Compound, Symmetry, System, Method, Remark, Result
gas-phase proton-transfer reaction BCl3 + (CH3)3CNH2 → BCl2NHC(CH3)3 + HCl, -, -, r2SCAN-D4//ωB97X-D3(BJ), -, reaction enthalpy ΔHr (298 K) -51.5 kJ mol⁻¹
orthorhombic antimony(III) selenide, -, "B_Se, on the 4c site with 5 Sb neighbours at a mean 3.00 Å", DD-RSH-CAM, -, lowest stable charge state -3 e
metathesis reaction GaHF2 + SiH4 → GaH2F + SiH3F in the gas phase, -, -, ωB97X-D3(BJ), -, molar reaction entropy ΔrS at T = 298 K and p = 1 bar 9.3 J/(mol K); zero-point energy difference (products minus reactants) 0.9 kJ mol⁻¹
N on O's site in amorphous In-Ga-Zn oxide (In:Ga:Zn = 4:1:1), -, "at an O site originally bonded to In at 2.04 Å, In at 2.09 Å, In at 2.12 Å", HSE, "a learned potential made the glass; not checked against measurements, and a related check on crystals missed; a single hole may be bound too weakly; one site in one model", E_CBM - E(0/+1) 0.23 eV; E(0/+1) - E_VBM 2.04 eV
TiN, Fm-3m, "Os migration by the vacancy mechanism, on Ti's site, paired with a vacancy of Ti", RPBE on r2SCAN geometries, the same calculation in r2SCAN missed its lab check, activation energy for diffusion with a frozen-in vacancy concentration 2.94 eV
amorphous In-Zn-O with In:Zn = 5:1, -, "O atom (bonded to 3 In; to 4 In without the defect; 3.08 Å from the defect) at interstitial H (charge -1; as H on metal; nearest metals In at 1.8 Å, In at 2.3 Å, In at 2.4 Å, In at 3.6 Å and In at 3.7 Å)", LAK on r2SCAN geometries, such values missed their lab check; a learned potential made the glass; usually not the lowest form at this charge; includes a lasting rearrangement of the glass, nuclear quadrupole coupling constant C_Q of ¹⁷O 3.64 MHz
the reaction SiHCl3* → SiHCl2* + Cl* on Ni/Si-terminated NiSi(111) precovered with 7.8 Ni per nm², -, 1.16 nm² cell, harmonic transition-state theory on RPBE//rev-vdW-DF2, "an adsorbed state may be short-lived; only an estimate, as no saddle converged", "lg(k_rev/s⁻¹) at 300 °C, site-normalised, unit coverages 0.8"
"the aqueous conversion of [La(C6H4O2)2(H2O)5]⁻ (distorted capped square antiprismatic, singlet, ligand bound by 4 phenolic O) to [La(C6H4O2)2(H2O)3]⁻ (capped octahedral, singlet, ligand bound by 4 phenolic O)", -, "balanced by liquid water; ligand, in any protonation state: catecholate", PBE0-D3(BJ)/SMD//B3LYP-D4 with no outer waters, not checked against measurements, standard-state Gibbs free energy change (25 °C) -9.6 kJ mol⁻¹